Hf3Zr3Pt4Ni2 [Pm], 1 + 1 superlattice by DFT-HSE06 -> density of states N(E) averaged over approximately EF ± 0.4 eV 0.519 states/eV per atom
TiNb [Pmmn] by r²SCAN+SOC -> density of states N(E) averaged over approximately EF ± 0.4 eV 1.578 states/eV per atom
Ti3S [Cmcm] by DFT-PBEsol -> density of states N(E) averaged over approximately EF ± 0.4 eV 0.826 states/eV per atom
Ni6SnSb [P-6m2], 1 + 1 superlattice by DFT-PBEsol -> density of states N(E) averaged over approximately EF ± 0.4 eV 0.769 states/eV per atom
ordered Ta0.5Nb0.5Co3 [P4/mmm], 1 + 1 superlattice by DFT-HSE06 -> density of states N(E) averaged over approximately EF ± 0.4 eV 0.401 states/eV per atom
LaYScGaC [Pmmm], 1 + 1 superlattice by PBEsol+SOC -> density of states N(E) averaged over approximately EF ± 0.4 eV 0.599 states/eV per atom
Co2ZnSi [P4/mmm] by DFT-PBEsol -> density of states N(E) averaged over approximately EF ± 0.4 eV 0.516 states/eV per atom
Co2ZrSi2 [I4/mmm] by revTPSS -> density of states N(E) averaged over approximately EF ± 0.4 eV 0.546 states/eV per atom
Ti2Cu3 [P4/nmm] by DFT (LDA) -> density of states N(E) averaged over approximately EF ± 0.4 eV 0.597 states/eV per atom, DOS spin polarization near EF 1.12 %, maximum local spin moment 0.134 μ_B
ordered Ta0.5Nb0.5Al3 [P4/nmm], 2 + 2 superlattice by DFT-PBEsol -> density of states N(E) averaged over approximately EF ± 0.4 eV 0.168 states/eV per atom, Hill-averaged shear modulus GH 110.1 GPa, Young's modulus (Voigt–Reuss–Hill average) 260.2 GPa, ν (Hill average) 0.182, speed of sound (longitudinal, polycrystalline) 6.992 km s⁻¹, transverse elastic wave velocity in the polycrystal 4.361 km s⁻¹
NbSeS [C2/m] by rev-vdW-DF2 -> density of states N(E) averaged over approximately EF ± 0.4 eV 0.542 states/eV per atom
rock-salt indium phosphide by HSE12 -> density of states N(E) averaged over approximately EF ± 0.4 eV 0.366 states/eV per atom
TiVMo2Se4Te4 [P3m1], 1 + 1 superlattice by r²SCAN+rVV10 -> density of states N(E) averaged over approximately EF ± 0.4 eV 0.333 states/eV per atom, DOS spin polarization near EF 15.53 %, maximum local spin moment 1.309 μ_B
ordered Hf0.5Zr0.5Nb [Cmm2] by DFT-PBEsol -> density of states N(E) averaged over approximately EF ± 0.4 eV 1.435 states/eV per atom
PdPt2NiSiGe [P3m1], 4 + 4 superlattice by BEEF-vdW -> density of states N(E) averaged over approximately EF ± 0.4 eV 0.334 states/eV per atom
BaRh3Pb2 [P6/mmm] by DFT (LDA) -> density of states N(E) averaged over approximately EF ± 0.4 eV 0.524 states/eV per atom